Simulation summary

Al<sub>2</sub>SiZr [No. 119] by HSE06 hybrid DFT -> density of states within about 0.2 eV of the Fermi energy 0.166 states/eV per atom, mean magnitude of the group velocity on the Fermi surface 4.616 10⁵ m/s
AlGa<sub>2</sub> [No. 12] by DFT-LDA (remark: doubtful: it includes the strain energy of another functional's geometry) -> E<sub>form</sub> 0.01 eV/atom
Cd<sub>2</sub>Hg<sub>2</sub>S<sub>5</sub>Zn [No. 119], (001) biaxial strain, ε = -1.5% by PBEsol0 -> volume per atom 23.3 Å3/atom
SrEuPt2Ge6 [Amm2] by r2SCAN meta-GGA -> polycrystalline longitudinal sound velocity 4.058 km s⁻¹, isotropic aggregate V<sub>S</sub> 2.105 km s⁻¹, Debye temperature from elastic constants 256.9 K
Cl<sub>6</sub>NaRbTe [No. 149], fixed RbNaTeBr<sub>6</sub> cell by HSE06 hybrid DFT -> calculated electronic band gap 3.94 eV
Cl<sub>4</sub>CsCu<sub>2</sub>Tl [No. 23] by DFT (PBEsol) -> volume per atom 29.6 Å3/atom
KCd2InSe2S2 [Fmm2] by r2SCAN+D3(BJ) -> volume per atom 27.9 Å3/atom
AgS<sub>8</sub>Sc<sub>5</sub> [No. 216] by DFT-LDA -> harmonic average of the effective mass of holes over crystal directions 0.791 m0
Cr<sub>4</sub>HfNb [No. 216], (110) biaxial strain, ε = -1.5% by MACE-MPA-0 (machine-learned potential) -> E(ε) − E(0) 6.088 meV per atom, ⟨σ<sub>∥</sub>⟩ (tension positive) -4.462 GPa
Cl<sub>6</sub>PbRbSb [No. 149], under an applied pressure of 1 GPa by PBEsol+D3 -> volume per atom 31.0 Å3/atom
Se<sub>8</sub>Sn<sub>3</sub>Zr [No. 166] by r2SCAN+rVV10 (remark: doubtful: the gap is so narrow that the bands may be crossed or inverted) -> calculated min. direct gap 0.143 eV
Pd2SSe [P-4m2] by PET-OMAD-S (machine-learned potential) -> E<sub>form</sub> -0.34 eV/atom